{"compound": "Hf2Zr2TiSe10", "space_group": "Cm", "method": "HSE06+D3", "average interlayer distance d [Å]": 6.293}
{"compound": "HfSnSSe3", "space_group": "Pm", "method": "r2SCAN+D3(BJ)", "average interlayer distance d [Å]": 6.159}
{"compound": "In2Ga4Te5Se", "space_group": "Cm", "method": "r2SCAN+D3(BJ)", "average interlayer distance d [Å]": 7.593}
{"compound": "RhPoBr", "space_group": "C2/m", "method": "HSE06+D3", "average interlayer distance d [Å]": 5.904}
{"compound": "Ta2WMo2S10", "space_group": "Cm", "method": "r2SCAN+D3(BJ)", "average interlayer distance d [Å]": 6.043}
{"compound": "ZrSn3Se8", "space_group": "P2/m", "method": "HSE06+D3", "average interlayer distance d [Å]": 6.383}
{"compound": "Bi2Sb4SeTe8", "space_group": "Cm", "method": "HSE06+D3", "average interlayer distance d [Å]": 10.26}
{"compound": "VSnS4", "space_group": "P2/c", "method": "rVV10", "average interlayer distance d [Å]": 5.708}
{"compound": "Hf2Pt3S7Se3", "space_group": "Cm", "method": "r2SCAN+D3(BJ)", "average interlayer distance d [Å]": 5.840}
{"compound": "TiHfTaSe6", "space_group": "Cm", "method": "r2SCAN+D3(BJ)", "average interlayer distance d [Å]": 6.169}
{"compound": "ZrTiSe4", "space_group": "C2/m", "method": "r2SCAN+D3(BJ)", "average interlayer distance d [Å]": 6.102}
{"compound": "WSnS2Se2", "space_group": "Cm", "method": "r2SCAN+rVV10", "average interlayer distance d [Å]": 6.169}